Simulation summary

PBEsol run on Sr6GeN2S (P4/mmm) finished: wavenumber of the lowest-lying optical phonon at the Brillouin zone centre (negative if imaginary) = -76.67 1/cm
PBE run on ScYAlN3 (P3m1) finished: volume per atom = 11.5 Å^3/atom
PBEsol run on sulfur (Pmma) finished: K_0 = 31 GPa [measured: S (Fddd): bulk modulus 7.61 GPa (298 K)]
PBEsol+D3(BJ) run on CsCl-type CsI (Pm-3m), at 8 GPa finished: theoretical band gap E_g = 3.05 eV [measured: CsI (B2 (CsCl-type), Pm-3m) at ambient pressure: band gap 6.3 eV]
r2SCAN+rVV10 run on Hf3WS4Te4 (P3m1), at the lattice parameters of WMo3S4Te4 finished: DOS near E_F (about ±0.4 eV) = 0.559 states/eV per atom
PET-OMat-S (machine-learned potential) run on cubic gallium nitride, (110) biaxial strain, ε = -1.2% finished: wavenumber of the lowest-lying optical phonon at the Brillouin zone centre (negative if imaginary) = 523.0 1/cm
SevenNet-l3i5 (machine-learned potential) run on PdCoSi2 (Pmc21) finished: K_0 = 158 GPa
LDA run on ZnCdMg6Se8 (C2/m) finished: volume per atom = 20.2 Å^3/atom
PBE+D3(BJ) run on PtTiS2Se2 (P2/m) finished: volume per atom = 19.7 Å^3/atom
PBE+D3(BJ) run on silica (C2/c) finished: conduction-band effective mass = 0.55 m_0 [measured: SiO2 (amorphous): electron mass 0.5 m_e (film, tunnelling effective mass, thermally grown thin oxide, Fowler-Nordheim tunnelling)]
HSE06 run on Sn3TiS7Se (P3m1), under uniaxial strain of -2.4% in the [1-100] direction finished: theoretical band gap E_g = 0.52 eV
HSE06 run on HgCd2STe2 (Imm2), under uniaxial strain of -0.8% in the [001] direction finished: theoretical smallest direct gap = 0.683 eV